r²SCAN predicts that the (110) surface of Nb4Pt (C2/m) (13.0 Å film) has a surface energy of 2.40 J/m2.

GGA-PBEsol predicts that Ti$_{2}$Ta$_{2}$C$_{3}$(001) (C2/m) (t$_{film}$ = 15.5 Å) has a surface energy of 2.48 J/m2.